{"formula": "strontium lanthanum fluoride Sr2LaF7", "sg": "R3m", "xc": "r²SCAN", "occupation n_5d per La atom": 0.9, "occupied La 5d band center relative to the valence band maximum [eV]": -2.84, "occupation n_4f per La atom": 0.2, "occupied La 4f band center relative to the valence band maximum [eV]": -2.13, "occupation n_2p per F atom": 5.7, "occupied F 2p band center relative to the valence band maximum [eV]": -1.86}
{"formula": "AgGa4", "sg": "Imma", "xc": "r²SCAN", "occupation n_4d per Ag atom": 9.7, "EF-referenced center of mass of the occupied Ag 4d partial DOS [eV]": -5.49, "occupation n_4s per Ga atom": 1.2, "EF-referenced center of mass of the occupied Ga 4s partial DOS [eV]": -5.75, "occupation n_4p per Ga atom": 2.0, "EF-referenced center of mass of the occupied Ga 4p partial DOS [eV]": -4.21}
{"formula": "V4W4Mo3 intermetallic", "sg": "C2/m", "xc": "r²SCAN", "real part of the dielectric function at 633 nm": -1.3, "ε″(633 nm)": 25}
{"formula": "BaIn2Al intermetallic", "sg": "Cmcm", "xc": "r²SCAN", "bare conduction-electron plasma energy Ep [eV]": 3.79, "smallest eigenvalue of the unscreened plasma frequency tensor [eV]": 2.93, "lowest plasmon frequency [eV]": 10.32, "solar absorptance of an opaque sample [%]": 40, "luminous transmittance of a 10 nm thick film [%]": 16, "hyperbolic bandwidth [eV]": 0.00}
{"formula": "MgNi2O4", "sg": "Pbcm", "xc": "r2SCAN+U", "net spin moment [μ_B/atom]": 0.29}
{"formula": "CoIn6Bi2 intermetallic", "sg": "P-62m", "xc": "r2SCAN+rVV10", "cell volume per atom [Å3/atom]": 25.1}
{"formula": "Sc4AuC2", "sg": "Cmcm", "xc": "r²SCAN", "mean atoms-in-molecules (AIM) charge on Sc [e]": 1.61, "mean atoms-in-molecules (AIM) charge on Au [e]": -1.97, "mean atoms-in-molecules (AIM) charge on C [e]": -2.24}
{"formula": "tantalum tungsten selenide Ta4WSe10", "sg": "Cm", "xc": "r2SCAN+rVV10", "mean atoms-in-molecules (AIM) charge on Ta [e]": 1.66, "mean atoms-in-molecules (AIM) charge on W [e]": 1.07, "mean atoms-in-molecules (AIM) charge on Se [e]": -0.77}
{"formula": "C16H16BrNO4", "sg": "Cc", "xc": "r2SCAN+rVV10", "density-of-states mass of conduction electrons [m₀]": 13, "effective density of states at the conduction band edge at room temperature [cm⁻³]": 1.2e+21, "E_CB2 − E_CB1 [eV]": 0.00, "mh [m₀]": 10, "hole DOS mass mdh [m₀]": 9.5, "Nv at room temperature [cm⁻³]": 7.4e+20}
{"formula": "CaCu2Sn", "sg": "P63/mmc", "xc": "r²SCAN", "hyperbolic bandwidth [eV]": 0.36, "interband ε2 averaged over 800–2500 nm": 18}
{"formula": "Pd2PtSi", "sg": "Fmmm", "xc": "r²SCAN", "imaginary part of the dielectric constant due to interband transitions at 3 eV": 14, "imaginary part of the dielectric constant due to interband transitions at 5 eV": 7.5}
{"formula": "lanthanum aluminum titanium selenide La3AlTiSe7", "sg": "P6_3", "xc": "r2SCAN+rVV10", "single-crystal elastic constant C11 [GPa]": 81.9, "single-crystal elastic constant C12 [GPa]": 27.9, "single-crystal elastic constant C13 [GPa]": 42.4, "single-crystal elastic constant C33 [GPa]": 80.9, "single-crystal elastic constant C44 [GPa]": 32.8}
{"formula": "Ba3MgGe2O8", "sg": "P-3", "xc": "r2SCAN shifted to the HSE06 gap", "ordinary refractive index at 589 nm": 1.84, "index of refraction for c-polarized light (589 nm)": 1.87}
{"formula": "CaIn2GaSn", "sg": "Cmcm", "xc": "r²SCAN", "imaginary part of the dielectric constant due to interband transitions at 0.5 eV": 143, "imaginary part of the dielectric constant due to interband transitions at 0.75 eV": 110, "imaginary part of the dielectric constant due to interband transitions at 1 eV": 78, "imaginary part of the dielectric constant due to interband transitions at 1.25 eV": 56, "imaginary part of the dielectric constant due to interband transitions at 1.5 eV": 37, "imaginary part of the dielectric constant due to interband transitions at 2 eV": 22}
{"formula": "calcium scandium fluoride Ca13Sc6F43", "sg": "R3", "xc": "HSE06", "largest magnitude of the magnetisation integrated over one Sc-centred atomic sphere [μ_B]": 0.13}
{"formula": "CrVO2Cl2", "sg": "Pmm2", "xc": "r2SCAN+U+rVV10", "occupation n_3p per Cl atom": 5.4, "occupied Cl 3p band center relative to the valence band maximum [eV]": -3.09}